Simulation summary

formula  case  theory  remark  (+4/+3) charge transition level above the a-InGaZnO$_{4}$ VBM [eV]  (+4/+2) charge transition level above the a-InGaZnO$_{4}$ VBM [eV]
carbon on the oxygen site near the interface of a-SiO$_{2}$ on a-InGaZnO$_{4}$  5.4 Å deep in a-InGaZnO$_{4}$, measured from interface 1  DFT-HSE06  one site in one model; one charge is only metastable; the glass itself may hold the carrier; includes a wider rearrangement of the stack; an unsure charge correction; its depth differs with its charge; this method missed its lab check  3.60  2.86